DD-RSH-CAM gives K on Zr's site in ZrO2 (P42/nmc) (remark: this charge state isn't settled) a nearest-neighbor K-O distance (charge state -1) of 2.42 Å, a K off-site displacement, q = -1 of 0.20 Å, a nearest-neighbor K-O distance (charge state -3) of 2.44 Å and a K off-site displacement, q = -3 of 0.02 Å.

DD-RSH-CAM predicts that potassium at an interstitial site in sinoite (disilicon dinitride oxide) has a nearest-neighbor K-O distance (charge state +1) of 2.42 Å.